GaRu2Sc3 in P4/mmm | hybrid DFT (HSE06) | density of states within about 0.4 eV of the Fermi energy: 0.365 states/eV per atom
Hg7S5SeTe in R3m | DFT (r2SCAN) (remark: doubtful) | density of states within about 0.4 eV of the Fermi energy: 0.335 states/eV per atom
ReTi in Pm-3m | DFT (r2SCAN) | ΔH_f: -0.43 eV/atom
ZnIrHfY in F-43m | DFT-PBEsol | lowest q = 0 optical phonon frequency ν_opt (minus sign if imaginary): 59.18 cm⁻¹
ZnHgBe2S4 in Cm | r²SCAN+SOC | calculated E_gap: 2.19 eV
NbW2 in Cmmm | AM05 | density of states within about 0.2 eV of the Fermi energy: 0.429 states/eV per atom
PGaO2S in P4mm | AFQMC | cohesive energy (E_coh): 3.856 eV/atom
Pb2Au2LiNaTe4 in P2 | N12 | m_h* (harmonic average over directions): 0.556 m0
RuSi in Pnma | r²SCAN+SOC | volume per atom: 13.4 Å3/atom
PdRuP in F-43m | DFT (r2SCAN) | bulk modulus B: 226 GPa
ordered HgSe0.25Te0.75 in I-42m | Stillinger-Weber (force field) | bulk modulus B: 44 GPa
SnLaMg in P4/nmm | DFT-PBEsol | volume per atom: 27.5 Å3/atom
Ge3Si11 in I-4m2 | DFT-PBEsol (remark: without LO-TO splitting) | highest Γ-point phonon frequency: 496 cm⁻¹
CrRb2F5 in P4/mmm, (001)-plane biaxial strain: +4.5% | DFT-PBEsol | Γ-point frequency of the computational cell's topmost phonon branch: 621.1 cm⁻¹ | maximum local spin moment: 2.470 μ_B | E(ε) − E(0): 9.666 meV atom⁻¹ | mean in-plane stress σ_∥ (positive = tensile): 1.721 GPa
AgScS2 in P3m1 | hybrid DFT (HSE06) | elastic Debye temperature θ_D: 284.0 K
KHgSb in P63/mmc | DFT (r2SCAN) | volume per atom: 34.7 Å3/atom
rocksalt ZrN, (111)-plane biaxial strain: -3% | DFT (LDA) | in-plane ρλ product: 6.795 10⁻¹⁶ Ω m² | ρ_0 × λ (∥ c): 6.815 10⁻¹⁶ Ω m² | E(ε) − E(0): 30.84 meV atom⁻¹ | mean in-plane stress σ_∥ (positive = tensile): -15.11 GPa
InBa2O3Cl in P4/nmm | r²SCAN+D3(BJ) | ΔH_f: -2.65 eV/atom
AuBiS2 in R-3m | DFT (r2SCAN) | lowest q = 0 optical phonon frequency ν_opt (minus sign if imaginary): 39.93 cm⁻¹ | direction-averaged optical dielectric constant: 8.714 | static refractive index n(0) averaged over directions: 2.952
CoMo2Nb3 in P4/mmm | DFT (r2SCAN) | volume per atom: 15.9 Å3/atom
ZnZr5 in P-62m | DFT (LDA) (remark: doubtful: it includes the strain energy of another functional's geometry) | ΔH_f: 0.00 eV/atom
CuRbO in Cmcm | MACE-MPA-0 (machine-learned potential) | Γ-point frequency of the computational cell's topmost phonon branch: 593.1 cm⁻¹
Al2CaS4 in R-3m | r²SCAN+D3(BJ) (remark: without LO-TO splitting) | highest Γ-point phonon frequency: 599 cm⁻¹
SrCaNI in P-3m1 | DFT-PBEsol | static relative permittivity: 15.6